We ran DFT-HSE06 on delafossite CuScO₂ in No. 166 and found that its n-type Fermi surface complexity factor Nv*K* from HSE06 is 4.1, its effective mass m* of electrons along the axis of smallest mass from the HSE06 hybrid functional is 0.66 m_e, its largest principal electron effective mass (HSE06) is 0.82 m_e, its minimum same-k energy spacing from the lowest conduction band to the next near the conduction band minimum in HSE06 is 1.55 eV, its assured electron Fermi-surface complexity factor Nv*K* at the HSE06 level is 4.1 and its assured conduction-band density of states effective mass at the HSE06 level is 1.80 m_e.
When rhombohedral TlNi₂GeVO₇ in No. 148 is calculated with r2SCAN+U, the calculated direct band gap is 3.05 eV.
When the (110) face of orthorhombic Na₂S·5H₂O in No. 63 is calculated with r2SCAN+rVV10, the surface energy per unit area is 0.42 J m-2.
When CaMgTe2 in P-3m1 is calculated with DFT-HSE06, the p-type Fermi surface complexity factor calculated with the HSE06 hybrid functional is 1.2, the mh* in the lightest direction (HSE06) is 0.48 m_e, the largest principal hole effective mass (HSE06) is 0.94 m_e, the minimum vertical separation between the two highest valence bands near the VBM (HSE06) is 0.04 eV, the assured HSE06 complexity factor for holes is 1.2 and the assured m*_DOS,h (HSE06) is 0.65 m_e.